First-principles data

| formula | space group | theory | electron density of states mass [m_e] | effective density of conduction states at 300 K [per cm³] | distance to the next conduction band [eV] | hole mass [m_e] | hole density of states mass [m_e] | effective density of valence states at 300 K [per cm³] |
|---|---|---|---|---|---|---|---|---|
| AlYBaTe4 | P2_1/m, no. 11 | r²SCAN+rVV10 | 0.49 | 8.7e+18 | 0.59 | 0.58 | 0.91 | 2.2e+19 |